Calculated properties

RPBE//r2SCAN+rVV10 gives the reaction HCl(g) → Cl(surface) + 1/2 H2(g) on Cu(100) slab, initially bare, with Cl surface coverage of 11.8 atoms per square nanometre (1.01 nm² cell) (remark: r2SCAN+rVV10 missed its lab check; a rebuilt layer, which a real surface needn't reach) a mean reaction energy (from zero up to this coverage) of -0.32 eV. r2SCAN+rVV10 gives wurtzite GaN with Mg on 25% of the cation sites and Si on 25% of the cation sites (stress-free, one quasi-random Ga24Mg12Si12N48 cell) a volume per cation site of 22.00 Å³, a c/a ratio of 1.610 and a mean internal parameter u of 0.3792. LAK on r2SCAN geometries gives an O atom (bonded to 1 In, 1 Ga and 1 Zn; 3.32 Å from the defect) at interstitial H (charge -1; as a hydroxyl; nearest metals Zn at 2.4 Å, Ga at 2.5 Å, Ga at 2.5 Å, In at 2.7 Å and Zn at 3.2 Å) in amorphous InGaZnO4 (remark: such values missed their lab check; a learned potential made the glass; metals trap two of the electrons, and in HSE06 such forms are almost never as stable as charge +1; includes a lasting rearrangement of the glass) a quadrupole coupling C_Q of ¹⁷O of 4.34 MHz. PBEsol predicts that polar orthorhombic (Pca21) Hf0.5Zr0.5O2 with Al on 6.25% of the cation sites, compensating vacancies on 1.56% of the O sites and uncompensated vacancies on 3.12% of the O sites (stress-free, one quasi-random Hf15Zr15Al2O61 cell, single domain, axis 1 the long one and 3 along the polarization as counted from fluorite) (remark: not checked against measurements) has an elastic constant C44 of 72 GPa, an elastic constant C55 of 64 GPa and an elastic constant C66 of 109 GPa. rev-vdW-DF2 predicts that the surface reaction Ir(CH2CHCH2)(CO)2_ads → Ir(CO)2_ads + CH2CHCH2_ads at the Al/Ir-terminated (110) surface of IrAl has a Ir-C distance in the transition state (breaking bond) of 3.40 Å, a magnitude of the transition state's imaginary frequency (rigid slab) of 59 cm-1, a net Bader charge on the adsorbate in the transition state of -1.50 e and a zero-point correction to the forward barrier of -0.08 eV. r2SCAN gives wurtzite AlN with In on 16.7% of the cation sites ((0001) film at -1% biaxial strain, one quasi-random Al40In8N48 cell) (remark: not checked against measurements) a lattice constant a of 3.145 Å and a lattice constant c of 5.137 Å. RPBE//PBE0-D3(BJ) gives the gas-phase reaction Cu(dmap)2 → Cu(CH3N(CH3)CH2CHO)(dmap) + CH3 (dmap: 1-dimethylamino-2-propoxide) (remark: not checked against measurements; a species has a lower, rearranged form) a reaction enthalpy at 298 K of 212.2 kJ/mol. r2SCAN gives amorphous indium gallium zinc oxide (In:Ga:Zn = 3:2:1 in atomic ratio) with interstitial oxygen (at a site where it rests at charge 0 as a peroxide ion, with O bonded to In at 2.15 Å, Zn at 2.17 Å, In at 2.55 Å, and O bonded to Ga at 1.88 Å, Zn at 2.19 Å, Fermi level at the conduction band minimum, against ½O2) (remark: a learned potential made the glass; not checked against measurements, and a related check on crystals missed; one site in one model) a formation energy (charge 0) of 0.69 eV and a formation energy (charge -2) of -0.66 eV. r2SCAN with spin–orbit coupling predicts that PbTaSe2 [#187] (r2SCAN structure) (remark: the lattice has imaginary phonons at 295 K in one or more functionals) has a product ρλ of resistivity and mean free path (constant mean free path, along a) of 16.1 ×10⁻¹⁶ Ω m², a product ρλ of resistivity and mean free path (constant mean free path, along c) of 50.4 ×10⁻¹⁶ Ω m² and a product ρλ of resistivity and mean free path (constant mean free path, from the conductivity's mean over directions) of 20.9 ×10⁻¹⁶ Ω m². harmonic transition-state theory on RPBE//rev-vdW-DF2 gives BHCl* dissociation to BCl* + H* at the (110) surface of tungsten a log10 of the forward rate constant in s⁻¹ (200 °C) of 12.0, a log10 of the forward rate constant in s⁻¹ (300 °C) of 12.2, a log10 of the forward rate constant in s⁻¹ (400 °C) of 12.3 and a log10 of the backward rate constant in s⁻¹ (300 °C, per site at unit coverages) of 9.2. RPBE//r2SCAN+rVV10 gives the reaction Mg* + SiF4(g) → [1 Si in Mg's place, with 2 F adsorbed]* + MgF2(g) at a top Mg atom (originally bonded to 5 O) on unpassivated MgO(100) surface (1.41 nm² cell) (remark: not checked against measurements) a reaction energy of the conversion of 2.30 eV. vdW-DF2 predicts that aniline adsorbed on Mo(110), with half a layer of O in threefold hollows (2×1) (coverage 0.89 per nm², intact) has a shortest bond from adsorbate N to surface Mo of 2.49 Å.